Simulation summary

When a neutral Rh interstitial (Rh_{i}) in rhombohedral Sr3Rh2Cu (space group R-3c) (24-atom supercell, referenced to the pure elements) is calculated with GGA-PBEsol, the formation energy is 0.77 eV.

We ran GGA-PBEsol on neutral Hg on the Zn site (Hg_{Zn}) in orthorhombic Hg3ZnS2Se2 (space group Cmm2) (32-atom supercell, referenced to the pure elements) and found that its formation energy is 1.06 eV.

When a neutral Fe monovacancy (V_{Fe}) (next to 6 Co and 6 Ni) in orthorhombic Fe2Co2PtNi3 (space group Pmm2) (32-atom supercell, referenced to the pure elements) is calculated with optPBE-vdW (remark: doubtful: it includes the strain energy of another functional's geometry), the formation energy is 2.00 eV.

When a neutral Li interstitial in Ba3TiFe2O9 (space group P-3m1) (30-atom cell, from the pure elements) is calculated with GGA-PBEsol, the formation energy is -0.67 eV.

We ran r2SCAN+D4 on a neutral Ga monovacancy (V_{Ga}) in orthorhombic BaZnGa (space group Pnma) (24-atom supercell, referenced to the pure elements) and found that its formation energy is 0.95 eV.

We ran HSE on a neutral Zn-on-Cd antisite in CdZn3Se4 (space group Pmm2) (32-atom cell, from the pure elements) (remark: doubtful: it includes the strain energy of another functional's geometry) and found that its formation energy is -0.31 eV.

When a neutral Ca interstitial (Ca_{i}) in tetragonal Ca5SbP2 (space group I4/mcm) (32-atom supercell, referenced to the pure elements) is calculated with PET-OMat-S (machine-learned potential), the formation energy is 2.49 eV.

When a neutral In interstitial (In_{i}) in trigonal In8P4As3Sb (space group P3m1) (48-atom supercell, referenced to the pure elements) is calculated with GGA-PBEsol, the formation energy is 1.72 eV.

When a neutral Si interstitial (Si_{i}) in tetragonal CaIrPtSi2 (space group P4/nmm) (30-atom supercell, referenced to the pure elements) is calculated with r²SCAN (remark: doubtful), the formation energy is 2.97 eV.

We ran LAK on a neutral Y monovacancy (V_{Y}) (next to 3 S and 3 Se) in trigonal Y3SeS2 (space group P-3m1) (24-atom supercell, referenced to the pure elements) (remark: doubtful: it includes the strain energy of another functional's geometry) and found that its formation energy is -0.05 eV.

When a neutral Ga interstitial (Ga_{i}) in tetragonal Ga4AlP4As (space group I-4m2) (50-atom supercell, referenced to the pure elements) is calculated with HSE (remark: doubtful: it includes the strain energy of another functional's geometry), the formation energy is 4.07 eV.

When a neutral In interstitial (In_{i}) in rhombohedral Mg6In8Ga (space group R-3) (30-atom supercell, referenced to the pure elements) is calculated with PET-OMat-S (machine-learned potential), the formation energy is 0.29 eV.

We ran optB88-vdW on a neutral In-on-Ag antisite (10-fold site) in Au3Ag2In4 (space group P3m1) (36-atom cell, from the pure elements) (remark: doubtful: it includes the strain energy of another functional's geometry) and found that its formation energy is -0.44 eV.

We ran r²SCAN on a neutral Cd monovacancy (V_{Cd}) (site 4 of 5) in monoclinic Cd5ZnS3Se3 (space group Pm) (24-atom supercell, referenced to the pure elements) and found that its formation energy is 4.05 eV.

We ran r²SCAN on neutral Fe on the Ni site (Fe_{Ni}) (site 1 of 3) in orthorhombic Fe3CoNi8 (space group Cmmm) (24-atom supercell, referenced to the pure elements) and found that its formation energy is 0.36 eV.

When a neutral O interstitial (O_{i}) in monoclinic Cu4In3AlO8 (space group C2/m) (32-atom supercell, referenced to the pure elements) is calculated with GAM (remark: doubtful: it includes the strain energy of another functional's geometry), the formation energy is 0.48 eV.

When a neutral interstitial H atom (H_{i}) in tetragonal Cu5AlP (space group P4/mmm) (28-atom supercell, referenced to the pure elements) is calculated with r²SCAN, the formation energy is 0.46 eV.

When a neutral Au vacancy (site 2 of 3) in Sr2Au4AlSn3 (space group P-4m2) (30-atom cell, from the pure elements) is calculated with HSE (remark: doubtful: it includes the strain energy of another functional's geometry), the formation energy is 1.06 eV.

We ran PET-OMat-S (machine-learned potential) on a neutral Mg interstitial (Mg_{i}) in monoclinic Mg4Pd2Sn5 (space group P2/m) (33-atom supercell, referenced to the pure elements) and found that its formation energy is 0.88 eV.

We ran r2SCAN+SOC on a neutral Mo vacancy in TiMoB4 (space group P6/mmm) (24-atom cell, from the pure elements) and found that its formation energy is 0.69 eV.

When a neutral Mn-on-Al antisite in Mn4AlGe (space group Pmc21) (24-atom cell, from the pure elements) is calculated with PET-OMat-S (machine-learned potential), the formation energy is 0.50 eV.

We ran GGA-PBEsol on a neutral Mg monovacancy (V_{Mg}) (next to 10 Mg and 2 Mn) in hexagonal Mg14MnGa (space group P-6m2) (48-atom supercell, referenced to the pure elements) and found that its formation energy is 1.02 eV.

When neutral Ga on the Ag site (Ga_{Ag}) in hexagonal AgGa3Al (space group P63mc) (40-atom supercell, referenced to the pure elements) is calculated with r²SCAN, the formation energy is 0.39 eV.

We ran PET-OMat-S (machine-learned potential) on a neutral In vacancy in In2PbMnCl6 (space group R-3) (30-atom cell, from the pure elements) and found that its formation energy is 1.09 eV.

We ran PET-OMat-S (machine-learned potential) on a neutral Ni-on-Mg antisite in MgHfNi4 (space group F-43m) (24-atom cell, from the pure elements) and found that its formation energy is 0.17 eV.

We ran r²SCAN on a neutral Cu vacancy in Ir7Cu (space group Fm-3m) (32-atom cell, Ir-rich) and found that its formation energy is 1.76 eV.

We ran r²SCAN on a neutral Ga monovacancy (V_{Ga}) (site 4 of 6) in trigonal Ga6P3AsSb2 (space group P3m1) (36-atom supercell, referenced to the pure elements) (remark: doubtful) and found that its formation energy is 4.04 eV.

We ran PET-OMAD-S (machine-learned potential) on a neutral Sb monovacancy (V_{Sb}) in cubic Pd3Sb2S2 (space group I213) (28-atom supercell, referenced to the pure elements) and found that its formation energy is 1.03 eV.

We ran LDA on a neutral Ca monovacancy (V_{Ca}) in tetragonal Ca4GaSb (space group P4/mmm) (24-atom supercell, referenced to the pure elements) and found that its formation energy is 1.77 eV.

We ran r²SCAN on a neutral O interstitial in Zr3Ta5C8 (space group Cm) (48-atom cell, from the pure elements) and found that its formation energy is 1.17 eV.

When a neutral Pd vacancy in CsPdTe (space group C2/m) (36-atom cell, from the pure elements) is calculated with HSE (remark: doubtful: it includes the strain energy of another functional's geometry), the formation energy is 0.88 eV.

When a neutral interstitial O atom (O_{i}) in monoclinic Pt5Cu7 (space group C2/m) (36-atom simulation cell, Pt-rich chemical potentials) is calculated with GGA-PBEsol, the formation energy is 0.84 eV.